Within r²SCAN+rVV10, Gd/Ta co-substituted ZrO2 (monoclinic, P21/c) with cation fractions of 12.5% and 12.5%, respectively (0 GPa, Zr24Gd4Ta4O64 quasirandom supercell, single configuration) is found to have a Gd effective coordination number of 6.7, a d_mean(Gd), bond length of 2.279 angstrom, a Zr effective coordination number of 6.7, a d_mean(Zr), bond length of 2.145 angstrom, a Ta effective coordination number of 6.5 and a d_mean(Ta), bond length of 2.045 angstrom.

Within r²SCAN+rVV10, gadolinium-doped Hf0.5Zr0.5O2, antipolar orthorhombic phase (Pbca), 18.8% of cation sites doped, 4.69% of oxygen sites vacant as compensation (0 GPa, Hf13Zr13Gd6O61 quasirandom supercell, single configuration) (remark: the antipolar phase is strongly distorted; a more distorted form of the stress-free antipolar phase is lower) is found to have a Gd effective coordination number of 6.7, a d_mean(Gd), bond length of 2.325 angstrom, a Hf effective coordination number of 6.5, a d_mean(Hf), bond length of 2.129 angstrom, a Zr effective coordination number of 6.6 and a d_mean(Zr), bond length of 2.143 angstrom.

tetragonal (P42/nmc) ZrO2:Gd with Gd at a cation-site fraction of 12.5% and compensating V_O at an O-site fraction of 3.12% (in-plane cell vectors of the polar phase's (111) plane scaled by 0% biaxial strain, own orientation of lowest energy, one special quasi-random Zr28Gd4O62 cell) was studied in r²SCAN+rVV10 (remark: the tetragonal cell is distorted, and is tetragonal only on average), where its Gd effective coordination number equals 7.8, its d_mean(Gd), bond length equals 2.370 angstrom, its Zr effective coordination number equals 6.6, its d_mean(Zr), bond length equals 2.153 angstrom, its O effective coordination number equals 3.4 and its d_mean(O), bond length equals 2.173 angstrom.

antipolar orthorhombic ZrO2 (space group Pbca) in which gadolinium and scandium substitute for 3.12% and 3.12% of the cations, respectively, and 1.56% of the oxygen sites are left empty to compensate (0 GPa, Zr30GdScO63 quasirandom supercell, single configuration) was studied in r²SCAN+rVV10, where its Gd effective coordination number equals 6.0, its d_mean(Gd), bond length equals 2.287 angstrom, its Zr effective coordination number equals 6.7, its d_mean(Zr), bond length equals 2.146 angstrom, its Sc effective coordination number equals 6.8 and its d_mean(Sc), bond length equals 2.171 angstrom.

Within r²SCAN+rVV10, polar orthorhombic (space group No. 29) Hf0.5Zr0.5O2 co-substituted with Gd (12.5% of cation sites) and Ti (6.25% of cation sites) plus compensating O-site vacancies (3.12% of O sites) (0 GPa, Hf13Zr13Gd4Ti2O62 quasirandom supercell, single configuration) (remark: the polar phase is strongly distorted) is found to have a Gd effective coordination number of 7.0, a d_mean(Gd), bond length of 2.320 angstrom, a Hf effective coordination number of 6.6, a d_mean(Hf), bond length of 2.129 angstrom, a Zr effective coordination number of 6.5 and a d_mean(Zr), bond length of 2.142 angstrom.

Gd-substituted m-phase ZrO2 (P21/c) with a Gd cation fraction of 6.25% and a compensating O-vacancy fraction of 1.56% (in-plane cell vectors of the polar phase's (111) plane scaled by +2% biaxial strain, own orientation of lowest energy, one special quasi-random Zr30Gd2O63 cell) was studied in r²SCAN+rVV10, where its Gd effective coordination number equals 6.8, its d_mean(Gd), bond length equals 2.297 angstrom, its Zr effective coordination number equals 6.6, its d_mean(Zr), bond length equals 2.137 angstrom, its O effective coordination number equals 3.3 and its d_mean(O), bond length equals 2.140 angstrom.

(Gd,Ge):ZrO2, tetragonal P42/nmc, 6.25% Gd plus 3.12% Ge cation-site substitution with compensating vacancies on 1.56% of O sites (0 GPa, Zr29Gd2GeO63 quasirandom supercell, single configuration) was studied in r²SCAN+rVV10, where its Gd effective coordination number equals 7.9, its d_mean(Gd), bond length equals 2.348 angstrom, its Zr effective coordination number equals 6.7, its d_mean(Zr), bond length equals 2.153 angstrom, its Ge effective coordination number equals 4.0 and its d_mean(Ge), bond length equals 1.786 angstrom.

tetragonal (P42/nmc) HfO2 with Gd on 12.5% of the cation sites and compensating vacancies on 3.12% of the O sites (clamped to the polar phase's (001) plane at -2% biaxial strain, in its own lowest orientation, one quasi-random Hf28Gd4O62 cell) was studied in r²SCAN+rVV10 (remark: the tetragonal cell is distorted, and is tetragonal only on average), where its Gd effective coordination number equals 7.7, its d_mean(Gd), bond length equals 2.350 angstrom, its Hf effective coordination number equals 6.6, its d_mean(Hf), bond length equals 2.122 angstrom, its O effective coordination number equals 3.4 and its d_mean(O), bond length equals 2.142 angstrom.

(Gd,Si):HfO2, tetragonal P42/nmc, 12.5% Gd plus 6.25% Si cation-site substitution with compensating vacancies on 3.12% of O sites (0 GPa, Hf26Gd4Si2O62 quasirandom supercell, single configuration) was studied in r²SCAN+rVV10 (remark: the tetragonal cell is distorted, and is tetragonal only on average), where its Gd effective coordination number equals 7.2, its d_mean(Gd), bond length equals 2.327 angstrom, its Hf effective coordination number equals 6.6, its d_mean(Hf), bond length equals 2.130 angstrom, its Si effective coordination number equals 4.0 and its d_mean(Si), bond length equals 1.652 angstrom.

Within r²SCAN+rVV10, (Gd,Ce):HfO2, tetragonal P42/nmc, 6.25% Gd plus 3.12% Ce cation-site substitution with compensating vacancies on 1.56% of O sites (0 GPa, Hf29Gd2CeO63 quasirandom supercell, single configuration) is found to have a Gd effective coordination number of 7.8, a d_mean(Gd), bond length of 2.350 angstrom, a Hf effective coordination number of 6.6, a d_mean(Hf), bond length of 2.133 angstrom, a Ce effective coordination number of 7.8 and a d_mean(Ce), bond length of 2.321 angstrom.

Within r²SCAN+rVV10, Gd-substituted m-phase HfO2 (P21/c) with a Gd cation fraction of 6.25% and a compensating O-vacancy fraction of 1.56% (in-plane cell vectors of the polar phase's (111) plane scaled by -1% biaxial strain, own orientation of lowest energy, one special quasi-random Hf30Gd2O63 cell) (remark: the monoclinic phase is strongly distorted) is found to have a Gd effective coordination number of 6.6, a d_mean(Gd), bond length of 2.312 angstrom, a Hf effective coordination number of 6.3, a d_mean(Hf), bond length of 2.115 angstrom, an O effective coordination number of 3.2 and a d_mean(O), bond length of 2.125 angstrom.

Within r²SCAN+rVV10, polar orthorhombic (Pca21) ZrO2 with Gd on 12.5% of the cation sites and F on 6.25% of the anion sites (stress-free, one quasi-random Zr28Gd4O60F4 cell) is found to have a Gd effective coordination number of 7.0, a d_mean(Gd), bond length of 2.305 angstrom, a Zr effective coordination number of 6.7, a d_mean(Zr), bond length of 2.146 angstrom, an O effective coordination number of 3.4 and a d_mean(O), bond length of 2.154 angstrom.

Within r²SCAN+rVV10, polar orthorhombic (Pca21) Hf0.5Zr0.5O2 with Gd on 12.5% of the cation sites and compensating vacancies on 3.12% of the O sites ((111) film at +2% biaxial strain, one quasi-random Hf14Zr14Gd4O62 cell) (remark: the polar phase is strongly distorted) is found to have a Gd effective coordination number of 6.7, a d_mean(Gd), bond length of 2.330 angstrom, a Hf effective coordination number of 6.4, a d_mean(Hf), bond length of 2.133 angstrom, a Zr effective coordination number of 6.4 and a d_mean(Zr), bond length of 2.147 angstrom.

Gd,Nb co-doped antipolar orthorhombic Pbca ZrO2 with 6.25% Gd and 6.25% Nb on the cation sites (0 GPa, Zr28Gd2Nb2O64 quasirandom supercell, single configuration) was studied in r²SCAN+rVV10, where its Gd effective coordination number equals 6.9, its d_mean(Gd), bond length equals 2.295 angstrom, its Zr effective coordination number equals 6.8, its d_mean(Zr), bond length equals 2.150 angstrom, its Nb effective coordination number equals 6.7 and its d_mean(Nb), bond length equals 2.054 angstrom.

Within r²SCAN+rVV10, ZrO2 in the tetragonal P42/nmc phase with 3.12% gadolinium and 3.12% niobium substitution on the cation sublattice (0 GPa, Zr30GdNbO64 quasirandom supercell, single configuration) is found to have a Gd effective coordination number of 7.7, a d_mean(Gd), bond length of 2.326 angstrom, a Zr effective coordination number of 6.6, a d_mean(Zr), bond length of 2.154 angstrom, a Nb effective coordination number of 4.2 and a d_mean(Nb), bond length of 1.918 angstrom.

ZrO2 in the tetragonal P42/nmc phase with 12.5% gadolinium and 12.5% niobium substitution on the cation sublattice (0 GPa, Zr24Gd4Nb4O64 quasirandom supercell, single configuration) was studied in r²SCAN+rVV10, where its Gd effective coordination number equals 7.8, its d_mean(Gd), bond length equals 2.344 angstrom, its Zr effective coordination number equals 6.7, its d_mean(Zr), bond length equals 2.155 angstrom, its Nb effective coordination number equals 4.3 and its d_mean(Nb), bond length equals 1.913 angstrom.

Gd-doped polar orthorhombic Hf0.5Zr0.5O2 (Pca2₁) with Gd on 6.25% of cation sites and charge-compensating vacancies on 1.56% of O sites (in-plane cell vectors of the polar phase's (111) plane scaled by +2% biaxial strain, own orientation of lowest energy, one special quasi-random Hf15Zr15Gd2O63 cell) was studied in r²SCAN+rVV10, where its Gd effective coordination number equals 6.4, its d_mean(Gd), bond length equals 2.312 angstrom, its Hf effective coordination number equals 6.6, its d_mean(Hf), bond length equals 2.141 angstrom, its Zr effective coordination number equals 6.5 and its d_mean(Zr), bond length equals 2.149 angstrom.

Within r²SCAN+rVV10, polar orthorhombic (space group No. 29) ZrO2 co-substituted with Gd (3.12% of cation sites) and Ga (3.12% of cation sites) plus compensating O-site vacancies (1.56% of O sites) (0 GPa, Zr30GdGaO63 quasirandom supercell, single configuration) is found to have a Gd effective coordination number of 6.8, a d_mean(Gd), bond length of 2.294 angstrom, a Zr effective coordination number of 6.6, a d_mean(Zr), bond length of 2.143 angstrom, a Ga effective coordination number of 4.3 and a d_mean(Ga), bond length of 1.935 angstrom.

Within r²SCAN+rVV10, non-polar orthorhombic (Pbcn) Hf0.5Zr0.5O2 with Gd on 3.12% of the cation sites and F on 1.56% of the anion sites (stress-free, one quasi-random Zr16Hf15GdO63F cell) is found to have a Gd effective coordination number of 6.0, a d_mean(Gd), bond length of 2.263 angstrom, a Hf effective coordination number of 5.8, a d_mean(Hf), bond length of 2.081 angstrom, a Zr effective coordination number of 5.7 and a d_mean(Zr), bond length of 2.095 angstrom.

rutile TiO2 with 1 Gd for Ti and 1 F for O in 8 formula units (lowest arrangement found, stress-free, space group P1) was studied in r²SCAN+rVV10 (remark: not checked against measurements), where its effective coordination number (ECoN) of Gd equals 5.9, its maximum atomic displacement of Gd relative to its ideal position equals 0.20 angstrom, its maximum atomic displacement of O relative to its ideal position equals 0.37 angstrom and its maximum atomic displacement of F relative to its ideal position equals 0.08 angstrom.

Within r²SCAN+rVV10, ZrO2 in the tetragonal P42/nmc phase with 3.12% gadolinium and 3.12% tantalum substitution on the cation sublattice (0 GPa, Zr30GdTaO64 quasirandom supercell, single configuration) is found to have a Gd effective coordination number of 7.7, a d_mean(Gd), bond length of 2.325 angstrom, a Zr effective coordination number of 6.7, a d_mean(Zr), bond length of 2.155 angstrom, a Ta effective coordination number of 4.4 and a d_mean(Ta), bond length of 1.935 angstrom.

HfO2:Gd,Sc (Pbcn, cation fractions 6.25% Gd and 6.25% Sc, compensating V_O on 3.12% of O sites) (0 GPa, Hf28Gd2Sc2O62 quasirandom supercell, single configuration) was studied in r²SCAN+rVV10, where its Gd effective coordination number equals 5.6, its d_mean(Gd), bond length equals 2.273 angstrom, its Hf effective coordination number equals 5.7, its d_mean(Hf), bond length equals 2.078 angstrom, its Sc effective coordination number equals 4.9 and its d_mean(Sc), bond length equals 2.056 angstrom.

Hf0.5Zr0.5O2 in the tetragonal P42/nmc phase with 12.5% gadolinium and 12.5% niobium substitution on the cation sublattice (0 GPa, Hf12Zr12Gd4Nb4O64 quasirandom supercell, single configuration) was studied in r²SCAN+rVV10, where its Gd effective coordination number equals 7.8, its d_mean(Gd), bond length equals 2.343 angstrom, its Hf effective coordination number equals 6.7, its d_mean(Hf), bond length equals 2.145 angstrom, its Zr effective coordination number equals 6.6 and its d_mean(Zr), bond length equals 2.150 angstrom.

Gd-doped polar orthorhombic Hf0.5Zr0.5O2 (Pca2₁) with Gd on 12.5% of cation sites and charge-compensating vacancies on 3.12% of O sites (0 GPa, Hf14Zr14Gd4O62 quasirandom supercell, single configuration) was studied in r²SCAN+rVV10, where its Gd effective coordination number equals 6.8, its d_mean(Gd), bond length equals 2.320 angstrom, its Hf effective coordination number equals 6.5, its d_mean(Hf), bond length equals 2.122 angstrom, its Zr effective coordination number equals 6.6 and its d_mean(Zr), bond length equals 2.143 angstrom.